Simulation summary

Ti4CdAlC2 (titanium cadmium aluminum carbide) [No. 187], under biaxial strain of +0.8% in the (10-10) plane; PET-OMAD-S (machine-learned potential); E_strain 1.390 meV per atom; mean in-plane stress (negative in compression) 1.959 GPa
AsB [No. 194], under biaxial strain of -1% in the (0001) plane; GFN1-xTB (tight binding); E_strain 6.213 meV per atom; mean in-plane stress (negative in compression) -6.010 GPa
In4P3As [R3m], -1% biaxial strain in the (0001) plane; GFN1-xTB (tight binding); E_strain 1.900 meV per atom; mean in-plane stress (negative in compression) -1.126 GPa
Li2GaAlO4 (lithium gallium aluminum oxide) [No. 7], under biaxial strain of +2% in the (001) plane; MACE-MPA-0+D3(BJ) (machine-learned potential); E_strain 4.594 meV per atom; mean in-plane stress (negative in compression) 3.410 GPa
As4In6PSb [No. 156], ε = +2.4% along [0001], all other strain components zero; GFN1-xTB (tight binding); E_strain 4.222 meV per atom; uniaxial stress σ (positive in tension) 1.972 GPa
CN3Ti4 [No. 65], under biaxial strain of -1% in the (001) plane; CHGNet 0.3.0 (machine-learned potential); E_strain 2.012 meV per atom; mean in-plane stress (negative in compression) -3.301 GPa
Cd3Se2Te [No. 36], under biaxial strain of +1% in the (010) plane; SevenNet-l3i5+D3(BJ) (machine-learned potential); E_strain 1.277 meV per atom; mean in-plane stress (negative in compression) 0.667 GPa
intermetallic TiTa3Mo4 [No. 35], under biaxial strain of +1% in the (010) plane; PET-OMat-S (machine-learned potential); E_strain 2.743 meV per atom; mean in-plane stress (negative in compression) 2.522 GPa
R8 Si [R-3], -2% biaxial strain in the (0001) plane; PET-MAD-S 1.6 (machine-learned potential); E_strain 9.571 meV per atom; mean in-plane stress (negative in compression) -4.255 GPa
TaW2Mo2C5 (tantalum tungsten molybdenum carbide) [No. 156], shear strain of +3% between the [0001] and [1-100] directions; PET-OMAD-S (machine-learned potential); E_strain 6.139 meV per atom; τ 6.256 GPa
SrBaHf2O6 (strontium barium hafnium oxide) [No. 123], uniaxial [110] strain of -1.5%; PET-OMAD-S (machine-learned potential); E_strain 2.336 meV per atom; uniaxial stress σ (positive in tension) -3.572 GPa
CoNi3Si4 (cobalt nickel silicide) [No. 146], (0001) biaxial strain, ε∥ = +3%, ε⊥ = 0; PET-OMAD-S (machine-learned potential); E_strain 24.57 meV per atom; mean in-plane stress (negative in compression) 11.12 GPa
intermetallic Fe3CoPdNi [No. 8], ε = +2.4% along [001], all other strain components zero; SevenNet-l3i5 (machine-learned potential); E_strain 4.497 meV per atom; uniaxial stress σ (positive in tension) 4.631 GPa
BiTeI, sheet, +1% biaxial strain in its plane; r2SCAN; E_strain 1.081 meV per atom; mean in-plane stress (σxx + σyy)/2 (negative in compression) 0.373 N/m
ScInN2 (scandium indium nitride) [No. 123], ε = +3.6% along [110], all other strain components zero; PBEsol; E_strain 14.17 meV per atom; uniaxial stress σ (positive in tension) 9.833 GPa
Sr2BiTaO6 (strontium bismuth tantalum oxide) [No. 148], under biaxial strain of +1% in the (0001) plane; PET-OMAD-S+D3(BJ) (machine-learned potential); E_strain 2.629 meV per atom; mean in-plane stress (negative in compression) 2.905 GPa
Ti2CO2 [I-4m2], +3% uniaxial strain along [100], other dimensions held; r2SCAN; E_strain 7.487 meV per atom; uniaxial stress σ (positive in tension) 6.298 GPa
intermetallic Nb3W3Co6Ag [No. 8], shear strain of +4.5% between the [010] and [001] directions; PET-MAD-S 1.6 (machine-learned potential); E_strain 7.270 meV per atom; τ 3.780 GPa
BiSbSeTe2, 2D sheet, in-plane εxx = εyy = +1.5%; PBEsol; E_strain 3.324 meV per atom; mean in-plane stress (σxx + σyy)/2 (negative in compression) 1.126 N/m
Ge2IrNi3Si2 [No. 6], under biaxial strain of +3% in the (100) plane; PET-OMat-S (machine-learned potential); E_strain 13.30 meV per atom; mean in-plane stress (negative in compression) 5.048 GPa
AlAsGaP [No. 156], under biaxial strain of -0.5% in the (0001) plane; PET-OMat-S (machine-learned potential); E_strain 0.586 meV per atom; mean in-plane stress (negative in compression) -0.853 GPa
ZrTa2C3 (zirconium tantalum carbide) [No. 12], under biaxial strain of +0.75% in the (001) plane; MACE-MPA-0 (machine-learned potential); E_strain 2.715 meV per atom; mean in-plane stress (negative in compression) 4.904 GPa
wurtzite AsGa, under biaxial strain of -1.5% in the (0001) plane; PBEsol; E_strain 5.596 meV per atom; mean in-plane stress (negative in compression) -2.625 GPa
AsIn2P [No. 115], under biaxial strain of -1.2% in the (001) plane; GFN1-xTB (tight binding); E_strain 1.581 meV per atom; mean in-plane stress (negative in compression) -0.759 GPa